cubic Rh (No. 225), F-O pair (F off-centre on a vacant Rh site and interstitial O), supercell: 108 sites, separation: 2.22 Å, shared host neighbors: none, Rh neighbors: 3 for F, 3 for O; r2SCAN (remark: not checked against measurements; may include binding to the vacancy beside F; the interaction reaches far, so further shells and periodic images may matter); binding energy (positive for attraction) 1.224 eV
cubic Cu (No. 225), Zn-Cl pair (Zn on Cu's site and Cl on Cu's site), 108-site supercell, pair separation 4.39 Å, lattice-site separation 4.37 Å, 2 common host neighbors; RPBE on rescaled r²SCAN geometries (remark: the same calculation in r2SCAN missed its lab check on indium's pairs in Cu and Ag); binding energy (positive for attraction) 0.000 eV
hexagonal Ru (No. 194), Al-Ti pair (Al on Ru's site and Ti on Ru's site), 96-site supercell, pair separation 4.23 Å, lattice-site separation 4.27 Å, 3 common host neighbors; r2SCAN (remark: this method missed its lab check on indium's pairs in Cu and Ag); binding energy (positive for attraction) -0.336 eV
Mo (Im-3m), Al-S pair (Al on Mo's site and S on Mo's site), 108-site supercell; PBEsol on rescaled r²SCAN geometries (remark: the same calculation in r2SCAN missed its lab check on indium's pairs in Cu and Ag; may not be converged with the k-mesh); binding energy E_b in the most energetically favorable arrangement identified (positive values indicate attraction) 0.032 eV